First-principles data

transition-state theory on r2SCAN+rVV10 (no better than guessing on published processes) run on bare Ru(0001) versus methylated amorphous SiO2 (a model of SiOCH), with 2.8 Si-CH3 and 1.4 OH per nm², initial uptake of bis(ethylcyclopentadienyl)ruthenium after the inhibitor 1,2,4-triazole (100 Pa; a full layer wherever it stays), precursor at 10 Pa (remark: this method missed its lab check on sticking probabilities; first steps on ideal surfaces, not a film's selectivity; one patch of a glass that a learned potential made; the slab may have a lower form; this approach missed its lab check on selectivity; uptake on Ru(0001) is rough; uptake on SiOCH may be too high) finished: decadic logarithm of the uptake rate ratio r(Ru(0001))/r(SiOCH) at 250 °C = 14.2, decadic logarithm of the uptake rate ratio r(Ru(0001))/r(SiOCH) at 350 °C = 11.1